Computed values

DFT-LDA predicts that a 5-layer stack of WS2 in AbA CaC BcB CaC AcA stacking (sites lettered from the bottom, anions in capitals) (remark: not checked against measurements) has a ΔV (electrostatic potential averaged over atomic sites, layer 2 − layer 1, counted from the bottom) of 91.0 mV, a ΔV (electrostatic potential averaged over atomic sites, layer 3 − layer 2, counted from the bottom) of 78.2 mV, a ΔV (electrostatic potential averaged over atomic sites, layer 4 − layer 3, counted from the bottom) of -78.4 mV and a ΔV (electrostatic potential averaged over atomic sites, layer 5 − layer 4, counted from the bottom) of -13.0 mV.

optB86b-vdW predicts that WSe₂ (5 ML, layer sequence AbA BcB AbA BcB AbA) (registry given bottom first, anions in caps) (remark: not checked against measurements) has a ΔV (electrostatic potential averaged over atomic sites, layer 2 − layer 1, counted from the bottom) of -39.3 mV, a ΔV (electrostatic potential averaged over atomic sites, layer 3 − layer 2, counted from the bottom) of 47.7 mV, a ΔV (electrostatic potential averaged over atomic sites, layer 4 − layer 3, counted from the bottom) of -47.7 mV and a ΔV (electrostatic potential averaged over atomic sites, layer 5 − layer 4, counted from the bottom) of 39.3 mV.

r²SCAN+rVV10 predicts that a 5-layer-thick MoS₂ nanosheet stacked as AbA BcB CaC AbA BcB (registry given bottom first, anions in caps) (remark: not checked against measurements) has a ΔV (electrostatic potential averaged over atomic sites, layer 2 − layer 1, counted from the bottom) of -46.9 mV, an upward e⁻ transfer (layer 1 → layer 2) of 1.68 ×10¹² cm⁻², a ΔV (electrostatic potential averaged over atomic sites, layer 3 − layer 2, counted from the bottom) of -56.1 mV, an upward e⁻ transfer (layer 2 → layer 3) of 1.77 ×10¹² cm⁻², a ΔV (electrostatic potential averaged over atomic sites, layer 4 − layer 3, counted from the bottom) of -56.7 mV and an upward e⁻ transfer (layer 3 → layer 4) of 1.77 ×10¹² cm⁻².

HSE06 on r²SCAN+rVV10 geometries gives a 5-layer stack of BN in Ab Bc Ab Ca Ac stacking (registry given bottom first, anions in caps) (remark: not checked against measurements) a ΔV (electrostatic potential averaged over atomic sites, layer 2 − layer 1, counted from the bottom) of 129.7 mV, a ΔV (electrostatic potential averaged over atomic sites, layer 3 − layer 2, counted from the bottom) of -113.4 mV, a ΔV (electrostatic potential averaged over atomic sites, layer 4 − layer 3, counted from the bottom) of -116.3 mV and a ΔV (electrostatic potential averaged over atomic sites, layer 5 − layer 4, counted from the bottom) of -23.2 mV.